First-principles data

formula  symmetry  case  functional  remark  result
2H-MoSe2 (space group P63/mmc) with O replacing 1% of the Se atoms (3.2×10²⁰ cm⁻³)  -  bulk layered crystal, periodic array of neutral dopants, at the undoped r2SCAN+rVV10 lattice, no spin-orbit coupling  r2SCAN on r2SCAN+rVV10 geometries  not checked against measurements  calculated bandgap of the undoped material 0.998 eV; calculated doped-supercell band gap (filled to empty bands, sampled k-points) 0.993 eV
reactant complex (RC) for the ligand-exchange reaction SiH2I2 + AlI3 → SiHI3 + AlHI2 in the gas phase  -  singlet  ωB97M-V//ωB97X-D3(BJ)  not checked against measurements  H − H(separated reactants) at 298 K -40.6 kJ/mol
bare buckled-dimer Si(100)-p(2×2) surface  -  band of the antisymmetric Si-C stretch of CH3 bonded to Si (mixed with the rock of CH3 bonded to Si; the lower in wavenumber of 2 such; one mode per cell) at the reacting site after the step SiMe3Cl → SiMe3* + Cl*, 1.2 nm² cell  rev-vdW-DF2  not checked against measurements; the product may have lower forms  IR intensity per cell with the field normal to the surface 0.5 km/mol
HfO2 in the tetragonal P42/nmc structure with V replacing 12.5% of the cations and N replacing 6.25% of the anions  -  stress-free, one quasi-random Hf28V4O60N4 cell  r2SCAN+rVV10  not checked against measurements; the tetragonal cell is distorted, and is tetragonal only on average  isotropic aggregate bulk modulus, (K_V + K_R)/2 187 GPa; shear modulus (Voigt–Reuss–Hill average) 54 GPa
amorphous InGaZnO_x (In/Ga/Zn molar ratio 10/1/1)  -  O atom (bonded to 2 In, 1 Ga and 1 Zn; to 1 In, 1 Ga and 1 Zn without the defect; 2.48 Å from the defect) at interstitial H (charge -1; as H on metal; nearest metals Zn at 1.9 Å, Ga at 2.0 Å, In at 2.1 Å, In at 3.1 Å and In at 3.1 Å)  DFT-r2SCAN  such values missed their lab check; a learned potential made the glass; usually not the lowest form at this charge  ¹⁷O quadrupolar coupling constant C_Q -4.26 MHz; asymmetry parameter η of the electric field gradient tensor 0.21
S-decorated V_O near the interface of SiO2 on the polar faces of 4H-polytype SiC  -  0.9 Å into the amorphous SiO2 from interface 1, the Si face, (0001), of 4H-SiC against SiO2  HISS  one site in one model; its rebonding leaves an atom further out short of a bond; not checked against measurements  energy required to remove the S atom to a free neutral atom at fixed defect charge +2 2.09 eV
decomposition of surface-bound CH3NCH to surface-bound CH2NCH and H on Si-terminated IrSi(011) (b < a < c) bearing an Si precoverage of 7.6 per nm²  -  1.57 nm² cell  harmonic transition-state theory on rev-vdW-DF2  this method missed its lab check on clean surfaces' barriers; the surface itself rearranges  decadic logarithm of the forward rate coefficient in s⁻¹ at 200 °C 1.5; decadic logarithm of the forward rate coefficient in s⁻¹ at 300 °C 3.4; decadic logarithm of the forward rate coefficient in s⁻¹ at 400 °C 4.7; log10 of the backward rate constant in site⁻¹ s⁻¹ at 300 °C and unit coverages 6.5
reaction AlI3* → AlI2* + I* on Al-terminated θ-CuAl2(001) precovered with 15.7 Al per nm²  -  1.46 nm² cell  harmonic transition-state theory on optB88-vdW//rev-vdW-DF2  the same calculation in rev-vdW-DF2 missed its lab check on clean surfaces' barriers; may be too fast, as any rise to the separated fragments isn't counted  log10 of the probability of reaction per surface impingement from the gas at 300 °C 0.0
monoclinic HfO2  -  pair made of an interstitial copper atom and indium at the hafnium position, charge -1, spin 1/2, about C1 symmetry, nucleus: Hf with 7 O at 2.04 to 2.28 Å, 4.36 Å from the atom with the most spin  DFT-HSE06  this charge is never the stable one  integrated spin magnetization in the atom's Voronoi volume 0.017 electrons; l = 0 projected spin population in the atom's PAW sphere 0.001 electrons; site-projected net spin of p character (PAW sphere) 0.001 electrons; integrated d spin density inside the atomic PAW sphere 0.017 electrons
GaP  -  platinum at the gallium position, net spin 0 μB at charge -1 and 1 μB at charge -2  r2SCAN + one-dimensional multiphonon theory with HSE06 coupling  the spin is unsure; a lower electronic state was found; the carrier changes its orbital on the way; other routes probably dominate; such values missed their lab check badly, and real capture can be far faster  electron trapping cross-section at room temperature, direct multiphonon mechanism, trap charge -1 before capture 9.2e-22 cm²
alpha-quartz SiO2  -  pair made of an interstitial lithium atom and magnesium at the silicon position, charge +1, spin 1, about C2 symmetry, nucleus: Mg with 4 O at 1.87 to 1.96 Å and 1 Li at 2.58 Å, part of the defect, 1.96 Å from the atom with the most spin  DD-PBE0 on HSE06 geometries  the ground state is unsure; the isotropic part lacks core polarization  isotropic hyperfine constant a(²⁵Mg) 3.50 MHz; anisotropic ²⁵Mg hyperfine coupling constant b (A∥ = a + 2b) -0.12 MHz
the gas-phase addition Mo((CH3)3CN)2Cl2 + NH3 → Mo((CH3)3CNH)((CH3)3CN)(NH2)Cl2  -  -  PW6B95-D3(BJ)//ωB97X-D3(BJ)  not checked against measurements  H(products) − H(reactants) at 298 K -22.3 kJ/mol
Mo3Al  Pm-3n  Cr3Si-type structure, in tension along [100], other stresses relaxed  DFT-r2SCAN  -  minimum eigenvalue of the acoustic tensor at 12.5% tensile strain 63.7 GPa; minimum eigenvalue of the acoustic tensor at 17.5% tensile strain 45.1 GPa
EtSH adsorbed on bare diamond(100), with symmetric dimers (2×1)  -  coverage 0.99 per nm², reacted: split into C2H5S (on C) and H (on C), 1 S-H bond opened  rev-vdW-DF2//r2SCAN+rVV10  the same calculation in r2SCAN+rVV10 missed its lab check; other products may be lower  reactive adsorption energy from the gas (negative if exothermic) -3.57 eV
zinc-blende GaAs  F-43m  Si on As's site next to Te on As's site, charge 0, Cs symmetry, atom: the defect's Si, with 4 Ga as neighbours  DFT-r2SCAN  -  ω_E (stiffest axis, all other atoms clamped) 367 cm^-1; middle principal Einstein frequency of the atom with the rest of the lattice held fixed 360 cm^-1; lowest vibrational wavenumber from the single-atom partial Hessian (all other atoms frozen) 348 cm^-1
the reaction Cu(hfac)(cod)(g) + 5/2 H2(g) + 4 O2(g) → Cu(s) + cod(g) + 5 CO2(g) + 6 HF(g)  -  cod: 1,5-cyclooctadiene, hfac: hexafluoroacetylacetonate  rev-vdW-DF2  this method missed its lab check, putting depositions too far uphill  reaction energy (electronic) -19.25 eV; ΔG at 200 °C with each gas at 1 bar -22.32 eV; ΔG at 300 °C with each gas at 1 bar -23.01 eV; ΔG at 400 °C with each gas at 1 bar -23.70 eV
5-atom rhenium cluster on an unsupported MoS2 monolayer with one out of 16 upper-layer S atoms missing  -  lowest form found, unreacted with the surface  r2SCAN+rVV10  this method missed its lab check; each separated part has a vacancy of its own; rests on an intact structure that is metastable against reacting with the surface  per-atom dissociation energy of the supported cluster into isolated adatoms 0.42 eV; E_detach (one atom to an isolated adatom) 0.23 eV; dissociation energy into adsorbed 3-atom and 2-atom clusters 2.41 eV
ScF3(100) at its fivefold site  -  reaction Sc* + 3 F* + 2 C2H6(g) → Sc vacancy + ScF(C2H5)2(g) + 2 HF(g) at a top Sc atom (originally bonded to 5 F), 1.62 nm² cell  RPBE//r2SCAN+rVV10  r2SCAN+rVV10 missed its lab check on which materials etch; includes a rearrangement of the surface; the vacancy's form may be peculiar to r2SCAN+rVV10  energy change of the overall reaction per etched atom 9.94 eV
the reaction Ti(CH3)2Cp2* → Ti(CH2)(CH3)Cp2* + H* on N/Ti-terminated TiN(100)  -  -  rev-vdW-DF2  this method missed its lab check  forward activation barrier from the adsorbed reactant 1.20 eV; transition-state energy relative to the gas-phase reactant 0.32 eV
beta-Si3N4  -  mercury at the silicon position, charge +1, spin 3/2, about C1 symmetry, nucleus: Hg with 4 N at 2.04 to 2.15 Å, part of the defect, 2.13 Å from the atom with the most spin  DFT-HSE06  the ground state is unsure  integrated spin magnetization in the atom's Voronoi volume 0.132 electrons; l = 0 projected spin population in the atom's PAW sphere -0.020 electrons; site-projected net spin of p character (PAW sphere) 0.009 electrons; integrated d spin density inside the atomic PAW sphere 0.137 electrons
SiH3Cl* → SiH3* + Cl* on the Si-terminated tetragonal MoSi2(112) surface with 4.0 N(CH3)2/nm² preadsorbed  -  1.24 nm² cell  optB88-vdW//rev-vdW-DF2  not checked against measurements; an adsorbed state may be short-lived  reaction energy at infinite separation of the adsorbed species -0.58 eV
reactant complex (RC) for the ligand-exchange reaction Co(CH2CHCH2)(CO)3 + AlI3 → CoI(CO)3 + Al(CH2CHCH2)I2 in the gas phase  -  singlet  ωB97M-V//ωB97X-D3(BJ)  not checked against measurements  H − H(separated reactants) at 298 K -66.7 kJ/mol
In-Ga-O in the amorphous phase (In:Ga at. ratio 2:1)  -  In atom (bonded to 5 O; 3.33 Å from the defect) at an O vacancy holding one H (charge +1; as H on metal; the missing O was bonded to 2 In and 1 Ga; nearest metals Ga at 1.9 Å, In at 2.1 Å, In at 2.7 Å, In at 3.3 Å and In at 3.5 Å)  DFT-r2SCAN  not checked against measurements; a learned potential made the glass; without the cell's charged background, about 0.2 eV higher per unit of positive charge; with the core hole its sign may differ  In 1s binding energy shift in the initial-state approximation, relative to the In mean in the pristine film 0.01 eV; change in the atom's initial-state In 1s binding energy on introducing the defect 0.09 eV
MgO  -  pair made of an interstitial hydrogen atom and fluorine at the oxygen position, charge 0, C3v symmetry, local vibrational mode: the 2nd highest of 2  PBEsol at r2SCAN's lattice  -  harmonic wavenumber 1296 cm^-1
InAl3P4  P-43m  zirconium at the indium position, an ordered alloy, in the growth that favours it most, with chemical potentials relative to the elements of -2.37 eV for Zr and 0 eV for In  r2SCAN with HSE06 band edges  not checked against measurements  E_f(q = +1, E_F = E_VBM) 0.98 eV; E_f(q = -1, E_F = E_VBM) 5.24 eV; defect formation energy E^f for a mid-gap Fermi level 2.18 eV
interstitial-type O defect near the boundary of non-crystalline HfO2 on non-crystalline In3GaZn2O8  -  4.3 Å into the amorphous In3GaZn2O8 from interface 2, bonded to 2 In + 2 Zn at charge +2, bonded to 3 In + 1 Zn at charge -2, Fermi level at the VBM of amorphous In3GaZn2O8, against O2 molecules  HISS  one site in one model; the defect moves or rebonds away from this site; not checked against measurements  E^f (q = +1) -0.77 eV
Ni(cyclo[C(CHCH3)CHCHCHCH])(EtCp) adsorbed on Al-terminated Ni2Al3(10-11)  -  -  RPBE//rev-vdW-DF2  the same calculation in rev-vdW-DF2 missed its lab check; some starts fell apart, so it may be short-lived  energy of formation from Ni(s), CH4(g) and H2(g) 14.86 eV
clean (111) surface of bixbyite Sc2O3  -  reaction Sc* + 3 CF3COOH(g) → Sc vacancy holding 3 H + Sc(CF3COO)3(g) at a top Sc atom (originally bonded to 5 O), 1.67 nm² cell  ωB97M-V//r2SCAN+rVV10  r2SCAN+rVV10 missed its lab check on which materials etch  energy change of the overall reaction per etched atom -0.50 eV
zircon-type HfSiO4  -  pair made of titanium at the hafnium position and aluminum at the silicon position, charge +1, spin 1, about C1 symmetry, nucleus: O with 1 Al at 1.80 Å and 2 Hf at 2.20 to 2.36 Å, with the most spin  r2SCAN on HSE06 geometries  -  ¹⁷O quadrupolar coupling constant C_Q -11.3 MHz; integrated spin magnetization in the atom's Voronoi volume 0.684 electrons
Ge  -  pair made of a substitutional nitrogen impurity and a substitutional aluminum impurity, at the measured lattice, charge 0, C3v symmetry, local vibrational mode: the 4th highest of 4  DFT-r2SCAN  -  Δω_harm (¹⁴N → ¹⁵N at the defect N) -1.0 cm^-1
amorphous In-Zn oxide (In:Zn = 1:2)  -  mean spectrum of 8 random O atoms, defect-free, quenched sample 5, 1 eV broadening, energy scale calibrated to ZnO's measured peak  LAK with a full core hole on r2SCAN geometries  such values missed their lab check; a learned potential made the glass  photon energy at which the O K-edge absorption cross section first reaches 0.25 Mb 531.49 eV; center of gravity of the O K-edge absorption from 528 to 548 eV 538.36 eV; X-ray absorption peak energy E_p (O K edge, 1st of 2 peaks) 533.8 eV; hν at the 2nd of 2 O K-edge absorption maxima 537.9 eV
3-layer WS2 with AbA CaC AbA stacking  -  sites lettered from the bottom, anions in capitals  optB86b-vdW  not checked against measurements; this method probably binds layers somewhat too strongly  interlayer binding energy per van der Waals gap 24.98 meV/Å^2